First-principles data

Interstitial H in GaAlP2 (R3m) was studied in DD-RSH-CAM, where its (+/−) charge transition level above the VBM equals 1.29 eV and its (+/−) charge transition level below the CBM equals 1.09 eV.
The oxygen vacancy in trigonal BaSb2O6 (P-31m, no. 162) was studied in r2SCAN with HSE06 band edges, where its (−/2−) charge transition level above the VBM equals 4.68 eV and its (−/2−) charge transition level below the CBM equals 0.14 eV.
Within DFT-HSE06, substitutional fluorine on the oxygen site in orthorhombic Ca3SiO (Imma, no. 74) is found to have a (+/0) charge transition level above the VBM of 0.59 eV and a (+/0) charge transition level below the CBM of 0.00 eV.
The oxygen vacancy in Rh2O3(II)-type In2O3 (Wyckoff site 4c, atomic coordinates 0, 0.96, 0.25) was studied in DFT-HSE06 (remark: further charges may be stable), where its (2+/+) charge transition level above the VBM equals 2.42 eV, its (2+/+) charge transition level below the CBM equals 0.06 eV, its (+/0) charge transition level above the VBM equals 2.46 eV and its (+/0) charge transition level below the CBM equals 0.01 eV.
A lithium interstitial in orthorhombic Rb2ZnH4 (Pnma, no. 62) was studied in DFT-HSE06, where its (+/0) charge transition level above the VBM equals 4.16 eV and its (+/0) charge transition level below the CBM equals 1.03 eV.
Within DFT-HSE06, Li on Pb's site in rock-salt PbTe (Fm-3m) is found to have a (0/−) charge transition level above the VBM of 0.00 eV and a (0/−) charge transition level below the CBM of 1.15 eV.
An aluminum-on-boron antisite in hexagonal Al3BC3 (P6_3cm, no. 185) (4b site (1/3, 2/3, 0.26)) was studied in DFT-HSE06, where its (0/2−) charge transition level above the VBM equals 2.03 eV and its (0/2−) charge transition level below the CBM equals 0.54 eV.
A native strontium interstitial in orthorhombic Sr2GeO4 (Fddd, no. 70) was studied in DFT-HSE06 (remark: further charges may be stable), where its (2+/+) charge transition level above the VBM equals 4.60 eV and its (2+/+) charge transition level below the CBM equals 0.63 eV.
Within r2SCAN with HSE06 band edges, an oxygen interstitial in beta-Si3N4 is found to have a (−/2−) charge transition level above the VBM of 2.59 eV and a (−/2−) charge transition level below the CBM of 3.18 eV.
Within DFT-HSE06, substitutional lanthanum on the barium site in rocksalt BaTe is found to have a (+/0) charge transition level above the VBM of 2.26 eV and a (+/0) charge transition level below the CBM of 0.04 eV.
N on I's site in ThNI (P4/nmm) was studied in r2SCAN+rVV10 with HSE06 band edges, where its (+/0) charge transition level above the VBM equals 1.29 eV, its (+/0) charge transition level below the CBM equals 2.42 eV, its (0/2−) charge transition level above the VBM equals 2.29 eV and its (0/2−) charge transition level below the CBM equals 1.42 eV.
Substitutional vanadium on the tin site in orthorhombic Ag2SnTeSe2 (Cmc2_1, no. 36) was studied in DFT-HSE06, where its (0/−) charge transition level above the VBM equals 0.35 eV and its (0/−) charge transition level below the CBM equals 0.39 eV.
Within DFT-HSE06, the nitrogen vacancy in monoclinic SrSiN2 (P2_1/c, no. 14) (4e (0.29, 0.09, 0.92)) (remark: further charges may be stable) is found to have a (3+/2+) charge transition level above the VBM of 0.28 eV, a (3+/2+) charge transition level below the CBM of 3.79 eV, a (2+/+) charge transition level above the VBM of 0.51 eV, a (2+/+) charge transition level below the CBM of 3.57 eV, a (+/−) charge transition level above the VBM of 3.06 eV and a (+/−) charge transition level below the CBM of 1.01 eV.
A selenium-on-tin antisite in tetragonal Zn2SnSe4 (I-4, no. 82) was studied in r2SCAN+rVV10 with HSE06 band edges, where its (+/0) charge transition level above the VBM equals 0.25 eV, its (+/0) charge transition level below the CBM equals 1.52 eV, its (0/−) charge transition level above the VBM equals 1.39 eV and its (0/−) charge transition level below the CBM equals 0.38 eV.
F on O's site next to N on O's site in alpha-Al2O3 (R-3c) was studied in DFT-HSE06, where its (0/2−) charge transition level above the VBM equals 7.92 eV and its (0/2−) charge transition level below the CBM equals 0.19 eV.
Within r2SCAN with HSE06 band edges, an yttrium-on-lanthanum antisite in monoclinic LaY7O12 (C2/c, no. 15) (remark: Its formation energy is below zero at every Fermi level, so either the crystal takes up this defect in bulk, or a competing phase that would limit it isn't listed) is found to have a (0/−) charge transition level above the VBM of 5.12 eV and a (0/−) charge transition level below the CBM of 0.45 eV.
Within DFT-HSE06, substitutional zinc on the lithium site in tetragonal Li4UO5 (I4/m, no. 87) is found to have a (+/0) charge transition level above the VBM of 2.85 eV and a (+/0) charge transition level below the CBM of 1.18 eV.
Within DFT-HSE06, Sr on Ag's site in CsAgHfTe3 (P21/m) is found to have a (+/0) charge transition level above the VBM of 0.73 eV and a (+/0) charge transition level below the CBM of 0.05 eV.
Substitutional fluorine on the selenium site in monoclinic Sr2Sb2O2Se3 (C2/m, no. 12) (lattice site 4i, frac. coords [0.37, 0, 0.3]) was studied in r2SCAN with HSE06 band edges (remark: further charges may be stable; By its imaginary polar vibration the perfect crystal would distort at 0 K, and these numbers are for the undistorted form), where its (+/−) charge transition level above the VBM equals 0.56 eV and its (+/−) charge transition level below the CBM equals 0.60 eV.
Substitutional magnesium on the hafnium site next to substitutional tungsten on the hafnium site in monoclinic ordered Hf0.5Zr0.5O2 (Pc, no. 7) (ordered alloy phase) was studied in DFT-r2SCAN, where its (+/0) charge transition level above the VBM equals 0.13 eV, its (0/−) charge transition level above the VBM equals 2.82 eV, its (−/2−) charge transition level above the VBM equals 3.18 eV and its (2−/3−) charge transition level above the VBM equals 4.22 eV.
Substitutional silicon on the gallium site in delafossite AgGaO2 (R-3m, no. 166) was studied in r2SCAN with HSE06 band edges (remark: further charges may be stable), where its (+/0) charge transition level above the VBM equals 1.98 eV and its (+/0) charge transition level below the CBM equals 0.04 eV.
Within DFT-HSE06, interstitial Li in VO(PO4) (P4/n) is found to have a (+/0) charge transition level above the VBM of 2.15 eV and a (+/0) charge transition level below the CBM of 0.95 eV.
Within DD-RSH-CAM, substitutional fluorine on the selenium site in monoclinic Sr6SeS5 (C2/m, no. 12) is found to have a (+/0) charge transition level above the VBM of 3.77 eV and a (+/0) charge transition level below the CBM of 0.38 eV.
Sb on Sn's site in AgCuZnSnSe4 (I-4) was studied in r2SCAN+rVV10 with HSE06 band edges, where its (+/0) charge transition level above the VBM equals 0.47 eV and its (+/0) charge transition level below the CBM equals 0.32 eV.